* lithium strontium rhenium nitride (LiSr₂ReN₄) (P2₁/m), (101̄) facet: r²SCAN+rVV10 ionization potential (IP) 3.05 eV
* dolomite CaMg(CO3)2 (R-3), (10-14) surface: r²SCAN+rVV10 ionization potential (IP) 6.62 eV
* (001)-oriented K₂LiBO₃ surface (C2): r2SCAN ionization potential (IP) 3.30 eV
* barium aluminum arsenide (Ba₃AlAs₃) (Cmce), (001) facet: r²SCAN+rVV10 ionization potential (IP) 2.95 eV
* silver zinc aluminum selenide (AgZn₂AlSe₄) (I4̄2m), (102) facet: r²SCAN+rVV10 ionization potential (IP) 5.90 eV
* RbO3 (P21/c), (11-1) surface: r2SCAN ionization potential (IP) 4.75 eV
* Cu2SiTe2Se (Cc), (010) surface: r²SCAN+rVV10 ionization potential (IP) 5.01 eV
* bismuth gallium selenide (BiGaSe₃) (P2₁/m), (101) facet: r2SCAN ionization potential (IP) 5.72 eV
* LiScO2 (I41/amd), (001) surface: r2SCAN ionization potential (IP) 5.02 eV
* (210)-oriented DyTiSbO₆ surface (Pna2₁): r2SCAN (remark: 4f levels left out) ionization potential (IP) 6.00 eV
* (001)-oriented InSbS₃ surface (Pnma): r²SCAN+rVV10 ionization potential (IP) 6.18 eV
* (010)-oriented MgSnAsP surface (Cc): r²SCAN+rVV10 ionization potential (IP) 5.58 eV
* (011)-oriented cuspidine-type Gd₄Ga₂O₉ surface: r2SCAN ionization potential (IP) 5.41 eV
* yttrium molybdenum nitride (YMoN₂) (P1̄), (011) facet: r2SCAN ionization potential (IP) 2.38 eV
* (110)-oriented Rb₄TeO₅ surface (I4): r2SCAN ionization potential (IP) 2.85 eV
* (001)-oriented zirconium trisulphide surface (P2₁/m): r²SCAN+D4 ionization potential (IP) 6.30 eV
* cesium rubidium telluride (Cs₂RbTe₃) (C2/m), (001) facet: r2SCAN ionization potential (IP) 3.88 eV
* K2NiF4-type K2CoF4 (I4/mmm), (001) surface: r2SCAN ionization potential (IP) 3.29 eV
* thallium molybdenum fluoride (TlMoF₄) (C2/c), (100) facet: r²SCAN+U ionization potential (IP) 5.22 eV
* MnSb2O6 (P-31m), (0001) surface: r2SCAN ionization potential (IP) 5.91 eV
* (110)-oriented Al₂SbAs surface (I4̄2d): r2SCAN ionization potential (IP) 5.33 eV
* altaite (lead monotelluride), (100) facet: r²SCAN+rVV10 ionization potential (IP) 4.74 eV [measured: PbTe (Fm-3m): ionisation energy 4.9 eV (photoemission threshold)]
* InCr(BO3)2 (R-3), (10-14) surface: r²SCAN+U+rVV10 ionization potential (IP) 6.73 eV
* (110)-oriented orthorhombic perovskite bismuth indate surface (Pna2₁): r2SCAN ionization potential (IP) 5.64 eV